First-principles data

[r²SCAN+rVV10] amorphous Si3N4 with surface densities of 4.3 NH2 and 4.3 NH per nm², reaction N-H* + MoO2(acac)2 → N-MoO(OH)(acac)2* (MoO2(acac)2 = bis(acetylacetonato)dioxomolybdenum), 2.33 nm² cell (remark: one patch of a glass that a learned potential made; the slab has a lower form): partial charge of the reacting Mo atom at the transition state from Bader analysis = 2.73 e, partial charge of the reacting O atom at the transition state from Bader analysis = -1.03 e
[optB88-vdW//rev-vdW-DF2] the reaction SiI3OC(CH3)(CHC(CH3)(O))* → acac* + SiI3* on Si-terminated IrSi(011) (axes b < a < c), acac: acetylacetonate (remark: not checked against measurements; a lower, chelated state may have been missed): ΔE_r (each adsorbed species calculated separately) = -0.71 eV